Computed values

Crystal & Space group & Case & Functional & Remark & Result & experiment \\
\hline
WK3S4 & I-43m & neutral sulfur antisite on the tungsten site, 32-atom simulation cell & r2SCAN+SOC & - & electronic DOS in a window of about ±0.4 eV centered on the Fermi energy 0.412 states/eV per atom & - \\
Y6Se2S3 & P-1 & neutral yttrium-site vacancy (next to 3 S and 3 Se), 33-atom simulation cell & r2SCAN+D3(BJ) & - & electronic DOS in a window of about ±0.4 eV centered on the Fermi energy 0.565 states/eV per atom & - \\
InZr6Hf & P4/mmm & neutral indium-site vacancy, 32-atom simulation cell & HSE06 hybrid DFT & - & electronic DOS in a window of about ±0.4 eV centered on the Fermi energy 0.958 states/eV per atom & - \\
Ni7B3 & P63mc & - & DFT (PBEsol) & - & electronic DOS in a window of about ±0.4 eV centered on the Fermi energy 0.596 states/eV per atom & - \\
BaSi6 & Cmcm & - & r2SCAN+SOC & - & electronic DOS in a window of about ±0.4 eV centered on the Fermi energy 0.307 states/eV per atom & - \\
Sn2CuAu & P1 & neutral tin antisite on the copper site (site 1 of 3), 24-atom simulation cell & HISS & - & electronic DOS in a window of about ±0.4 eV centered on the Fermi energy 0.317 states/eV per atom & - \\
L21 AlCo2Ti & - & substitutional lead impurity at the aluminum site, 1/8 substitution & r2SCAN+rVV10 & - & electronic DOS in a window of about ±0.4 eV centered on the Fermi energy 0.334 states/eV per atom; spin polarization ratio near the Fermi energy 80.14 %; total spin moment per cell 9.002 μ_B; highest spin moment of any atom 0.995 μ_B & - \\
In3Zn8La3 & C2/m & - & HISS & - & electronic DOS in a window of about ±0.4 eV centered on the Fermi energy 0.389 states/eV per atom & - \\
Zn6Au2Ir & C2/m & - & DFT (PBEsol) & - & electronic DOS in a window of about ±0.4 eV centered on the Fermi energy 0.260 states/eV per atom & - \\
antiperovskite Mn4N & Pm-3m & - & optB86b-vdW & - & electronic DOS in a window of about ±0.4 eV centered on the Fermi energy 1.301 states/eV per atom; spin polarization ratio near the Fermi energy 14.95 %; highest spin moment of any atom 3.635 μ_B & ordered moment 3.53 μB (ε, for Mn, 300 K, corner site Mn I (0,0,0), neutron diffraction) \\
Pd2BiO4 & P-1 & In substituting for Bi, 1 in 4 & r2SCAN+SOC & - & electronic DOS in a window of about ±0.4 eV centered on the Fermi energy 0.200 states/eV per atom & - \\
In3Pd4Mg & I4/mmm & - & N12 & - & electronic DOS in a window of about ±0.4 eV centered on the Fermi energy 0.347 states/eV per atom & - \\
Mg4Ca3 & P63/m & neutral native calcium interstitial, 28-atom simulation cell & DFT-LDA & - & electronic DOS in a window of about ±0.4 eV centered on the Fermi energy 0.750 states/eV per atom & - \\
H-phase AlTi2C & - & substitutional ruthenium impurity at the aluminum site, 1/8 substitution & r2SCAN meta-GGA & - & electronic DOS in a window of about ±0.4 eV centered on the Fermi energy 0.503 states/eV per atom & - \\
Pt4Zr2S6AsSe5 & Cm & distant pair & r2SCAN+D3(BJ) & - & electronic DOS in a window of about ±0.4 eV centered on the Fermi energy 0.196 states/eV per atom & - \\
La6PtSe5 & C2/m & Hf substituting for La (site 1 of 2), 1 in 18 & r2SCAN meta-GGA & - & electronic DOS in a window of about ±0.4 eV centered on the Fermi energy 0.583 states/eV per atom & - \\
InRu2Pa & I4/mmm & -0.8% biaxial strain in the (001) plane & DFT-LDA & doubtful: the average over energy may be far from the value at the Fermi level itself, and can even change the other way & electronic DOS in a window of about ±0.4 eV centered on the Fermi energy 1.008 states/eV per atom & - \\
Ru2Co3NiAl6 & Pmmm & neutral Ni-on-Ru antisite, 24-atom cell & r2SCAN meta-GGA & - & electronic DOS in a window of about ±0.4 eV centered on the Fermi energy 0.385 states/eV per atom & - \\
RhTa & P4/nmm & - & r2SCAN meta-GGA & - & electronic DOS in a window of about ±0.4 eV centered on the Fermi energy 0.818 states/eV per atom & - \\
Ir6FeMo & P4/mmm & - & r2SCAN+rVV10 & not the ground state & electronic DOS in a window of about ±0.4 eV centered on the Fermi energy 0.687 states/eV per atom; spin polarization ratio near the Fermi energy 14.92 %; highest spin moment of any atom 3.391 μ_B & - \\
Zr2HfCo6Si6 & I4/mmm & substitutional bismuth impurity at the silicon site (site 1 of 3), with 8.33% bismuth & AM05 & - & electronic DOS in a window of about ±0.4 eV centered on the Fermi energy 0.637 states/eV per atom & - \\
NiCo8 & I4/mmm & - & HSE06 hybrid DFT & doubtful: the cells may be in different spin or electronic states, so their differences needn't come from the stated change & electronic DOS in a window of about ±0.4 eV centered on the Fermi energy 0.412 states/eV per atom; spin polarization ratio near the Fermi energy -63.02 %; highest spin moment of any atom 2.007 μ_B & - \\
Co4Ir4Zr3HfSc4 & P-43m & - & DFT (PBEsol) & - & electronic DOS in a window of about ±0.4 eV centered on the Fermi energy 0.664 states/eV per atom; spin polarization ratio near the Fermi energy 1.45 %; highest spin moment of any atom 0.973 μ_B; mixing enthalpy with respect to F-43m ScHfIrCo and F-43m ScZrIrCo 1.090 meV atom⁻¹ & - \\
InAsSnS & R3m & - & r2SCAN meta-GGA & - & electronic DOS in a window of about ±0.4 eV centered on the Fermi energy 0.129 states/eV per atom & - \\
Pt3HfSe6Te2 & P3m1 & substitutional bismuth impurity at the selenium site (site 2 of 6), 1/18 substitution & r2SCAN+D3(BJ) & - & electronic DOS in a window of about ±0.4 eV centered on the Fermi energy 0.276 states/eV per atom & - \\
In6Ti5 & C2/m & - & rev-vdW-DF2 & - & electronic DOS in a window of about ±0.4 eV centered on the Fermi energy 0.839 states/eV per atom & - \\
Ni4Hf3Si2 & P31m & neutral nickel-site vacancy (9-fold site), 27-atom simulation cell & GAM & - & electronic DOS in a window of about ±0.4 eV centered on the Fermi energy 0.668 states/eV per atom & - \\
Mo3NbTi2N6 & R3 & substitutional carbon impurity at the nitrogen site (site 1 of 2), 1/24 substitution & HSE06 hybrid DFT & - & electronic DOS in a window of about ±0.4 eV centered on the Fermi energy 0.261 states/eV per atom & - \\
Ag8P & I4/mmm & - & MS1 & - & electronic DOS in a window of about ±0.4 eV centered on the Fermi energy 0.290 states/eV per atom & - \\
Sc4SiTe3 & I4/mmm & - & HISS & - & electronic DOS in a window of about ±0.4 eV centered on the Fermi energy 0.352 states/eV per atom & - \\
Pd9ZrHf2 & P4/mmm & neutral interstitial hydrogen, 24-atom simulation cell & LDA (VWN) & doubtful: the average over energy may be far from the value at the Fermi level itself, and can even change the other way & electronic DOS in a window of about ±0.4 eV centered on the Fermi energy 0.331 states/eV per atom & - \\
IrRuSrO6 & P312 & neutral native oxygen interstitial, 27-atom simulation cell & DFT (PBEsol) & doubtful: the moment doesn't fit the electron count, so bands are partly filled on this k-mesh & electronic DOS in a window of about ±0.4 eV centered on the Fermi energy 0.605 states/eV per atom; spin polarization ratio near the Fermi energy 12.30 %; total spin moment per cell 2.838 μ_B; highest spin moment of any atom 0.870 μ_B & - \\